Computed values

[HSE06] diamond-cubic Ge (Fd-3m), Zr on Ge's site: distance from the Zr atom to its nearest neighbour, Ge (charge 0) = 2.56 Å, displacement of the Zr atom from the lattice site (charge 0) = 1.13 Å